Crystal	Case	Functional	Remark	d_min(Zr_ads-O_surf) [angstrom]	O-H(surf)···Cl hydrogen bond length (shortest, H···Cl) [angstrom]	Largest Δr(Zr–Cl) upon adsorption [angstrom]
ZrCl4 adsorbed on Si(111), with one OH on each top Si atom	coverage 0.87 per nm², intact	r2SCAN+rVV10	an idealized termination; at best metastable, as a reacted form is lower in r2SCAN+rVV10	2.23	2.13	0.173